Computed values

compound  space group  system  theory  remark  result
manganese-doped InAs (F-43m) with a dopant concentration of 5.6×10²⁰ atoms/cm³ (3.12% of the indium replaced)  -  ordered doping with neutral centers, lattice parameters constrained to undoped r2SCAN+rVV10 values, excluding spin-orbit coupling  r²SCAN  not checked against measurements  Fermi velocity relative to that of the undoped band, corrected for supercell zone folding 0.96; unfolded-band spectral weight at k_F 83 %; Mn-projected weight of the band at E_F 7.4 %; percentage contribution of the replaced atom to the undoped band at the Fermi level 0.8 %
amorphous oxide of Ga and Zn in the atomic ratio 5:1  -  O atom (neighbours Ga at 1.83 Å (which has 4 O), Ga at 1.97 Å (4 O), Zn at 2.01 Å (4 O); H at 2.08 Å; 2.08 Å from the defect) at interstitial H (charge 0; as unbonded H; nearest metals Zn at 2.4 Å, Ga at 2.6 Å, Ga at 2.7 Å, Ga at 2.7 Å and Ga at 2.8 Å)  HSE06 on r²SCAN geometries  a learned potential made the glass; this form is never the stable one in HSE06  site-projected s spin magnetisation (PAW sphere) 0.008 electrons; spin-up minus spin-down p occupancy of the atom's PAW sphere 0.094 electrons
CH3CH2OH* → CH2CH2OH* + H* step on an Rh(111) slab with 2.5 Me-amd per nm² already adsorbed  -  1.57 nm² cell, Me-amd: N,N'-dimethylacetamidinate  harmonic transition-state theory on RPBE//rev-vdW-DF2  the reactant is unbound in this method, so this means little  log₁₀ of the forward rate constant k_f (s⁻¹) at 200 °C 1.8; log₁₀ of the forward rate constant k_f (s⁻¹) at 300 °C 3.6; log₁₀ of the forward rate constant k_f (s⁻¹) at 400 °C 4.9
2H-MoS2  -  W-N pair (W_{Mo}–N_{S}), 2H polytype, at the measured lattice, charge -1, atom: Mo with 1 N at 2.03 Å and 5 S at 2.41 to 2.42 Å, 2.0 Å from the defect  HSE06 ΔSCF on r²SCAN geometries  such values missed their lab check, which had only other elements  ΔE_B(Mo 3d) relative to the perfect crystal -0.39 eV
amorphous Ga-Zn oxide (Ga:Zn = 1:5)  -  O atom (bonded to 2 Ga and 1 Zn; 3.72 Å from the defect) at an O vacancy (charge +2; the missing O was bonded to 1 Ga and 3 Zn; nearest metals Zn at 2.2 Å, Zn at 2.4 Å, Zn at 2.8 Å, Ga at 2.9 Å and Ga at 3.1 Å)  HSE06 on r²SCAN geometries  such values missed their lab check; a learned potential made the glass; includes a lasting rearrangement of the glass  ¹⁷O QCC (C_Q) 5.34 MHz
protolytic elimination of HCl from AlCl3 + PH3 to form Al(PH2)Cl2 in the gas phase  -  -  r²SCAN-D4//ωB97X-D3(BJ)  -  enthalpy of reaction at 298 K 99.6 kJ mol⁻¹
Zn in place of one Si atom in the top plane of the Ni/Si-terminated NiSi(010) surface  -  axes b < a < c  RPBE on rescaled rev-vdW-DF2 geometries  the same calculation in rev-vdW-DF2 missed its lab check on pure metals  reaction energy ΔE for host + Zn(s) → Zn-substituted host + Si(s) 0.11 eV; segregation energy relative to the equivalent site 5.0 Å below the surface (negative if this site is favored) -0.58 eV
an O vacancy near the interface of ZrO2/SiO2 on Si(001)  -  0.8 Å into the amorphous SiO2 from interface 3, the second interface of SiO2 with ZrO2, at a site bonded to 1 Si + 2 Zr  HSE06  one site in one model; a metastable level; not converged with the cell's size; this method missed its lab check  thermodynamic charge-state transition energy (+2/+1) from the top of the silicon valence band 0.43 eV; thermodynamic transition level (+2/+1), energy below the conduction band minimum of Si 0.70 eV; thermodynamic transition level ε(+2/+1) relative to the valence band maximum of amorphous ZrO2 3.72 eV; CTL (+2/+1) depth below the a-ZrO2 CBM 1.34 eV; thermodynamic transition level ε(+2/+1) relative to the valence band maximum of amorphous SiO2 4.27 eV; CTL (+2/+1) depth below the a-SiO2 CBM 3.21 eV
a-InGaZnO (In:Ga:Zn = 2:3:1)  -  Ga atom (bonded to 4 O; to 5 O without the defect; 2.40 Å from the defect) at an O vacancy (charge +2; the missing O was bonded to 1 In and 2 Ga; nearest metals Ga at 2.4 Å, In at 2.5 Å, Ga at 3.4 Å, In at 3.4 Å and Ga at 3.4 Å)  LAK on r²SCAN geometries  such values missed their lab check; a learned potential made the glass; includes a lasting rearrangement of the glass  C_Q (e²qQ/h) of ⁷¹Ga 20.4 MHz
ordered Hf0.5Zr0.5O2  P21  Er atom occupying a Hf lattice site, alloy with an ordered atomic arrangement  r²SCAN with HSE06 band edges  this method missed its lab check  maximum stable charge state, q_max 1 e; q_min (lowest stable charge state) -1 e
p(2×2) asymmetric-dimer phase of clean Si0.5Ge0.5(100)  -  C atom (bonded to H and 2 C, and to Ge of the surface) of intact adsorbed RuCp2, at a coverage of 0.82/nm²  HSE06 ΔSCF on r²SCAN+rVV10 geometries  not checked against measurements; one random arrangement of the alloy; partly dissociated, with a bond stretched by over 18%  core-level C 1s binding-energy shift (relative to C bonded to H, 2 C and Ru in gaseous RuCp2) -0.89 eV
Si2H6* → 2SiH3* step on Si-terminated Mo3Si(110) + 5.9 I/nm²  -  periodic surface cell of 1.35 square nanometres  rev-vdW-DF2  this method missed its lab check on clean surfaces' barriers; an adsorbed state may be short-lived; the layer rearranges into a higher form than its reference, and a lower one may exist  E_a of the reverse step, with the products adsorbed apart as the reference 1.04 eV